Computed values

With LAK on r2SCAN geometries, we obtain for an O atom (bonded to 1 In and 3 Zn; 3.19 Å from the defect) at interstitial H (charge -1; as a hydroxyl; nearest metals Zn at 2.4 Å, Zn at 2.5 Å, In at 2.9 Å, Zn at 3.0 Å and In at 3.1 Å) in amorphous oxide of In and Zn in the atomic ratio 1:2 (remark: such values missed their lab check; a learned potential made the glass; it may ionize in a larger cell; metals trap two of the electrons, and in HSE06 such forms are almost never as stable as charge +1; includes a lasting rearrangement of the glass) a quadrupole coupling C_Q of ¹⁷O of -2.54 MHz.

With r2SCAN with semicore states, we obtain for an O atom (bonded to 2 Ga and 1 Zn at 1.84 to 1.90 Å) in amorphous In-Ga-Zn oxide (In:Ga:Zn = 2:3:1) (defect-free, quenched sample 5) (remark: such values missed their lab check; a learned potential made the glass) a quadrupole coupling C_Q of ¹⁷O of 5.52 MHz.

Calculations on an O atom (bonded to 4 In; 3.46 Å from the defect) at an O vacancy (charge 0; the missing O was bonded to 4 In; nearest metals In at 1.7 Å, In at 2.2 Å, In at 2.4 Å, In at 2.8 Å and In at 3.3 Å) in amorphous oxide of In and Ga in the atomic ratio 3:1 with HSE06 on r2SCAN geometries (remark: such values missed their lab check; a learned potential made the glass; it may ionize in a larger cell) yield a quadrupole coupling C_Q of ¹⁷O of 2.30 MHz.

With LAK on r2SCAN geometries, we obtain for an O atom (bonded to 1 In and 3 Ga at 1.86 to 2.65 Å) in amorphous oxide of In and Ga in the atomic ratio 2:1 (non-defective cell, melt-quench realization 4) (remark: such values missed their lab check; a learned potential made the glass) a quadrupole coupling C_Q of ¹⁷O of 4.89 MHz.

With r2SCAN meta-GGA, we obtain for an O atom (bonded to 2 In and 2 Ga; 2.82 Å from the defect) at an O vacancy holding two H (charge 0; as two H on metals; the missing O was bonded to 2 In, 1 Ga and 1 Zn; nearest metals Zn at 1.7 Å, Ga at 2.0 Å, In at 2.8 Å, In at 2.8 Å and In at 3.2 Å) in amorphous 3:2:1 indium-gallium-zinc oxide (remark: such values missed their lab check; a learned potential made the glass; includes a lasting rearrangement of the glass) a quadrupole coupling C_Q of ¹⁷O of 4.98 MHz and a field-gradient asymmetry η of 0.26.

Calculations on an O atom (bonded to 2 In and 3 Zn at 1.97 to 2.61 Å) in amorphous oxide of In and Zn in the atomic ratio 5:1 (non-defective cell, melt-quench realization 5) with r2SCAN with semicore states (remark: such values missed their lab check; a learned potential made the glass) yield a quadrupole coupling C_Q of ¹⁷O of 1.27 MHz.

Calculations on an O atom (bonded to 1 Ga and 3 Zn at 1.88 to 2.47 Å) in amorphous Ga-Zn oxide (Ga:Zn = 2:1) (defect-free, quenched sample 3) with LAK on r2SCAN geometries (remark: such values missed their lab check; a learned potential made the glass) yield a quadrupole coupling C_Q of ¹⁷O of 3.12 MHz.

With HSE06 on r2SCAN geometries, we obtain for an O atom (bonded to 2 In and 1 Ga; 3.10 Å from the defect) at an O vacancy holding one H (charge -1; as H on metal; the missing O was bonded to 3 In and 1 Zn; nearest metals Zn at 2.1 Å, In at 2.3 Å, In at 2.5 Å, In at 2.5 Å and In at 2.8 Å) in amorphous InGaZnO4 of low density (5.53 g/cm³) (remark: such values missed their lab check; a learned potential made the glass; it may ionize in a larger cell; metals trap two of the electrons, and in HSE06 such forms are almost never as stable as charge +1) a quadrupole coupling C_Q of ¹⁷O of 5.59 MHz.

With HSE06 on r2SCAN geometries, we obtain for an O atom (bonded to 3 Ga; 3.45 Å from the defect) at an O vacancy (charge 0; the missing O was bonded to 3 In and 1 Ga; nearest metals Ga at 1.8 Å, In at 2.0 Å, In at 2.0 Å, In at 2.8 Å and In at 3.6 Å) in amorphous oxide of In and Ga in the atomic ratio 1:2 (remark: such values missed their lab check; a learned potential made the glass) a quadrupole coupling C_Q of ¹⁷O of 4.91 MHz.

Calculations on an O atom (bonded to 1 In and 2 Ga; 2.86 Å from the defect) at interstitial H (charge -1; as H on metal; nearest metals Ga at 1.6 Å, Zn at 2.6 Å, Ga at 2.8 Å, Zn at 2.9 Å and In at 3.0 Å) in amorphous 1:2:1 indium-gallium-zinc oxide with HSE06 on r2SCAN geometries (remark: such values missed their lab check; a learned potential made the glass; usually not the lowest form at this charge; includes a lasting rearrangement of the glass) yield a quadrupole coupling C_Q of ¹⁷O of 5.68 MHz.

With LAK on r2SCAN geometries, we obtain for an O atom (bonded to 3 In and 1 Zn; 2.86 Å from the defect) at an O vacancy holding two H (charge 0; as two H on metals; the missing O was bonded to 3 In; nearest metals In at 1.9 Å, In at 2.3 Å, In at 2.4 Å, Zn at 3.2 Å and Zn at 3.3 Å) in amorphous oxide of In and Zn in the atomic ratio 1:1 (remark: such values missed their lab check; a learned potential made the glass; includes a lasting rearrangement of the glass) a quadrupole coupling C_Q of ¹⁷O of 1.98 MHz.

With LAK on r2SCAN geometries, we obtain for an O atom (bonded to 1 In, 2 Ga and 1 Zn; to 1 In, 1 Ga and 1 Zn without the defect; 2.57 Å from the defect) at interstitial H (charge -1; as H on metal; nearest metals Ga at 1.8 Å, In at 1.9 Å, Ga at 2.2 Å, Ga at 3.2 Å and Ga at 3.3 Å) in amorphous 1:4:1 indium-gallium-zinc oxide (remark: such values missed their lab check; a learned potential made the glass; usually not the lowest form at this charge; includes a lasting rearrangement of the glass) a quadrupole coupling C_Q of ¹⁷O of -2.87 MHz.